Computed values

scalar-relativistic PBE0 predicts that an isolated pair of neutral Cr and Ag atoms (lowest electronic state found, spin-unrestricted) (remark: unlike r2SCAN's) has a number of spin-up minus spin-down electrons with the atoms 1.2 Å apart of 1.